Simulation summary

CdSe (space group P42/mnm), (101) face, thickness t = 11.2 Å | r2SCAN+D3(BJ)-ATM+SOC (remark: doubtful: it includes the strain energy of another functional's geometry) | surface energy: 0.4 J/m2
Cd2Hg2Zn3Te7 (space group Cm), Bi_{Te} (site 2 of 7), sublattice concentration 1/21 | DFT (r2SCAN) | lattice constant a: 7.780 Å | lattice constant b: 4.493 Å | lattice constant c: 26.11 Å | mean distance from the doped site to its 4 nearest neighbours: 2.813 Å | change in volume per atom: 0.157 %
NiAuSn6 (space group C2/m), As_{Sn} (site 3 of 4), sublattice concentration 1/24 | DFT (r2SCAN) | lattice constant a: 13.22 Å | lattice constant b: 9.345 Å | lattice constant c: 9.386 Å | mean distance from the doped site to its 4 nearest neighbours: 2.646 Å | change in volume per atom: -1.141 %
YNi2Zn (space group Pmma), Pd substituting for Ni (11-fold site), 12.5% Pd | DFT (r2SCAN) | density of states within about 0.4 eV of the Fermi level: 0.663 states/eV per atom
MgYZn4 (space group P6/mmm) | r2SCAN+D3(BJ) | density of states within about 0.4 eV of the Fermi level: 0.443 states/eV per atom
Y4N3 (space group I4/mmm), (100) face, thickness t = 4.9 Å | hybrid DFT (HSE06) | calculated band gap: 0.0 eV
FePd4 (space group I4/m), (110) face, thickness t = 12.9 Å | optPBE-vdW | net moment: 0.9 μB/atom
In2Al4P3As3 (space group P3m1), Ge substituting for In (next to 3 As and 1 P), 1 in 8 | hybrid DFT (HSE06) (remark: doubtful) | calculated widest gap near the Fermi level: 0.823 eV | net spin moment of the cell: 0.500 μB | largest spin moment on one atom: 0.078 μB
Al5PAsSb3 (space group R3m), (11-20) face, thickness t = 4.2 Å | DFT (r2SCAN) | ionization energy: 5.7 eV
Ti6CuAl5 (space group Cmmm), neutral V_{Ti} (next to 6 Al, 2 Cu and 4 Ti), cell size N_atoms = 36 | DFT (LDA) | density of states within about 0.4 eV of the Fermi level: 0.959 states/eV per atom
ScAlO3 (space group P21/m), (010) surface, 8.1 Å film | hybrid DFT (HSE06) | ionization energy: 6.3 eV
La3RhAl3Sn2 (space group P-62m), (10-10) surface, 12.9 Å film | optPBE-vdW | work function: 3.2 eV